DFT results

When SrIrNi (Imma) (+1.6% [100] uniaxial strain) is calculated with r2SCAN, the distance from nickel to the furthest atom in its first coordination sphere is 2.671 Å and the average lateral strain is -0.642 %.
We ran r2SCAN on ZrNi3Ge2Si2 (Pm) (remark: doubtful) and found that its distance from nickel to the furthest atom in its first coordination sphere is 2.949 Å.
When IrCo2Ni8 (C2/m) (-2% [010] uniaxial strain) is calculated with PBEsol, the distance from nickel to the furthest atom in its first coordination sphere is 2.580 Å and the average lateral strain is 0.776 %.
When Ni3S (C2/m) (at 5 GPa) is calculated with r2SCAN, the distance from nickel to the furthest atom in its first coordination sphere is 2.564 Å and the volumetric strain is -2.921 %.
We ran r2SCAN on Ni3Al5 (C2/m) (+1.5% biaxial strain parallel to (001)) and found that its distance from nickel to the furthest atom in its first coordination sphere is 2.850 Å and its strain perpendicular to the (001) plane is -1.141 %.
We ran r2SCAN on NiWO4 (nickel(II) tungstate) (P2/c) (at 2 gigapascals) and found that its distance from nickel to the furthest atom in its first coordination sphere is 2.053 Å and its volumetric strain is -1.110 %.
We ran PBEsol on CoNiInSb (Pmma) (+3% biaxial strain in the (100) plane) and found that its distance from nickel to the furthest atom in its first coordination sphere is 2.658 Å and its strain perpendicular to the (100) plane is -2.638 %.
We ran r2SCAN on Ru2CoNiSi4 (Cmmm) (+1% biaxial strain parallel to (010)) and found that its distance from nickel to the furthest atom in its first coordination sphere is 2.482 Å and its strain perpendicular to the (010) plane is -1.336 %.
When Co4Ni (Immm) (-2% biaxial strain parallel to (100)) is calculated with PBEsol, the distance from nickel to the furthest atom in its first coordination sphere is 2.472 Å and the strain perpendicular to the (100) plane is 1.483 %.
We ran PBEsol on Co10NiPtAl4 (Imm2) and found that its distance from nickel to the furthest atom in its first coordination sphere is 2.549 Å.
When Ni3Cu7 (C2/m) (+2% biaxial strain in the (010) plane) is calculated with r2SCAN, the distance from nickel to the furthest atom in its first coordination sphere is 2.570 Å and the strain perpendicular to the (010) plane is -2.872 %.
When Ni2In (Cmcm) is calculated with r2SCAN, the distance from nickel to the furthest atom in its first coordination sphere is 2.871 Å.
When NiAl2 (C2/m) (-0.75% biaxial strain in the (100) plane) is calculated with r2SCAN, the distance from nickel to the furthest atom in its first coordination sphere is 2.919 Å and the strain perpendicular to the (100) plane is 0.482 %.
When ZnNi5 (Cmmm) (+1.5% uniaxial strain along [100]) is calculated with PBEsol, the distance from nickel to the furthest atom in its first coordination sphere is 2.508 Å and the average lateral strain is -0.546 %.
When IrNi3Ge2Si2 (Pm) (-1.2% [001] uniaxial strain) is calculated with r2SCAN, the distance from nickel to the furthest atom in its first coordination sphere is 2.829 Å and the average lateral strain is 0.384 %.
We ran r2SCAN on CoPtNi6Si8 (Pm) (-2% biaxial strain in the (001) plane) and found that its distance from nickel to the furthest atom in its first coordination sphere is 2.783 Å and its strain perpendicular to the (001) plane is 2.242 %.